Calculated properties

r2SCAN+SOC run on (1 0 0)-oriented RuIr5 surface [Cmmm], 3.8 Å film finished: density of states N(E) averaged over approximately EF ± 0.2 eV = 1.774 states/eV per atom